First-principles data

| compound | space group | case | functional | ¹⁷O HFC principal value Aii (lowest in magnitude) [MHz] | ¹⁷O A-tensor eigenvalue of intermediate magnitude [MHz] | largest-magnitude principal value of the ¹⁷O hyperfine tensor [MHz] | core-polarisation term of the isotropic ¹⁷O HFCC [MHz] |
|---|---|---|---|---|---|---|---|
| quartz (SiO₂) | P3₂21, #154 | Fe on the Si site (FeSi), charge +1, spin 3/2, about C2 symmetry, nucleus: O with 2 Si at 1.60 to 1.63 Å, 4.22 Å from the atom with the most spin, mean of 2 alike, the higher in isotropic coupling's size of 2 such | HSE06 | 0.01 | 0.28 | 2.00 | -0.46 |